[PBEsol] La3BC2N(201) surface (Cmcm): WF = 2.2 eV
[r²SCAN] Ta3CuC2 (P63/mmc): V/N = 13 A^3/atom
[r2SCAN+rVV10] Ba3SnTe5 (I4/mcm): net magnetization = 0.0 μB/atom
[r²SCAN] Ca2Gd3Bi3TeO13 (C2/m): ρ_calc = 6.31 g cm⁻³, formation energy ΔEcp relative to the most competing phases = 56 meV per atom, E_coh per atom = 5.30 eV/atom